Simulation summary

crystal	space group	case	theory	remark	result
wurtzite AlN	P6_3mc, No. 186	Li–Si defect pair (Li_Al–Si_Al), minimum-energy configuration at every charge state	r2SCAN	not checked against measurements	P_min (q = -1, EF at VBM), lowest principal value of the elastic dipole tensor Pij (P > 0 for expansion) -7.9 eV; median eigenvalue of Pij for q = -1 and EF = Ev (positive = lattice expansion) 2.5 eV; highest elastic dipole principal value for the defect with charge -1, Fermi level at the top of the valence band (expansion positive) 4.4 eV
diamond (C)	-	Ge–C defect pair (Ge_C–C_i), minimum-energy configuration at every charge state	HSE06	the spin is unsure	lowest principal value of the force dipole tensor at defect charge q = 0 (positive when it dilates the crystal) 43.5 eV; intermediate principal elastic dipole component, charge 0 (sign convention: positive = expansive) 48.6 eV; maximum eigenvalue of the elastic dipole tensor Pij for q = 0 (positive = expansive) 93.7 eV
θ-Al2O3	C2/m, No. 12	F–F defect pair (F_O–F_O), minimum-energy configuration at every charge state	HSE06	not checked against measurements	lowest principal value of the force dipole tensor at defect charge q = 0 (positive when it dilates the crystal) 3.6 eV; intermediate principal elastic dipole component, charge 0 (sign convention: positive = expansive) 8.8 eV; maximum eigenvalue of the elastic dipole tensor Pij for q = 0 (positive = expansive) 11.2 eV
4H-SiC	-	Si–Ti defect pair (Si_C–Ti_Si), minimum-energy configuration at every charge state	r2SCAN	not checked against measurements	lowest principal value of the force dipole tensor at defect charge q = 0 (positive when it dilates the crystal) 14.6 eV; intermediate principal elastic dipole component, charge 0 (sign convention: positive = expansive) 33.1 eV; maximum eigenvalue of the elastic dipole tensor Pij for q = 0 (positive = expansive) 33.1 eV
HfSiO4	I4_1/amd, No. 141	Y–vacancy defect pair (Y_Hf–V_O), minimum-energy configuration at every charge state	HSE06	not checked against measurements	P_min (q = +1, EF at VBM), lowest principal value of the elastic dipole tensor Pij (P > 0 for expansion) 5.7 eV; median eigenvalue of Pij for q = +1 and EF = Ev (positive = lattice expansion) 11.3 eV; highest elastic dipole principal value for the defect with charge +1, Fermi level at the top of the valence band (expansion positive) 19.7 eV
rock-salt MgO	-	Sc–Ti defect pair (Sc_Mg–Ti_Mg), minimum-energy configuration at every charge state	r2SCAN	the pair may not be bound; the supercell may bias an open shell's anisotropy; not checked against measurements	P_min (q = +2, EF at VBM), lowest principal value of the elastic dipole tensor Pij (P > 0 for expansion) 7.4 eV; median eigenvalue of Pij for q = +2 and EF = Ev (positive = lattice expansion) 8.5 eV; highest elastic dipole principal value for the defect with charge +2, Fermi level at the top of the valence band (expansion positive) 9.7 eV
baddeleyite-type HfO2	-	F–Y defect pair (F_O–Y_Hf), minimum-energy configuration at every charge state	HSE06	the supercell may bias an open shell's anisotropy; not checked against measurements	P_min (q = -1, EF at VBM), lowest principal value of the elastic dipole tensor Pij (P > 0 for expansion) 8.1 eV; median eigenvalue of Pij for q = -1 and EF = Ev (positive = lattice expansion) 9.1 eV; highest elastic dipole principal value for the defect with charge -1, Fermi level at the top of the valence band (expansion positive) 14.8 eV
α-quartz SiO2	-	F–S defect pair (F_O–S_O), minimum-energy configuration at every charge state	DD-r2SCAN	not checked against measurements	P_min (q = -1, EF at VBM), lowest principal value of the elastic dipole tensor Pij (P > 0 for expansion) -4.2 eV; median eigenvalue of Pij for q = -1 and EF = Ev (positive = lattice expansion) 4.2 eV; highest elastic dipole principal value for the defect with charge -1, Fermi level at the top of the valence band (expansion positive) 12.7 eV